Simulation summary

We ran ωB97M-V//r2SCAN+rVV10 with a CCSD(T) cluster correction on the reaction SiH4(g) + Cl* → SiH3* + HCl(g) (exchange with a surface group; the two bonds swap partners) at a surface Si atom on chlorine-passivated silicon (001) surface with 2×1 periodicity (2.36 nm² cell) (remark: not checked against measurements; includes a rearrangement after desorption; other bonds change too) and found that its desorption energy of the gaseous product is -0.11 eV.